DFT results

According to DFT (LDA), ScAlN2 (R-3m) has a calculated E$_{gap}$ of 0.68 eV.
At the DFT (r2SCAN) level, the (100) surface of La2Ni2Ga3Al (Cmmm) (8.5 Å film) shows an electronic density of states near the Fermi level (within about 0.2 eV) of 0.944 states/eV per atom.
At the HSE06@PBE level, a 2D sheet of ordered InSe$_{0.5}$S$_{0.5}$ (P6$_{3}$mc, hexagonal) (1 layer) shows a calculated E$_{gap}$ of 2.46 eV.
At the DFT (r2SCAN) level, LaScAlGaO6 (R3) (remark: doubtful) shows a directionally averaged hole effective mass (harmonic mean) of 1.968 mₑ.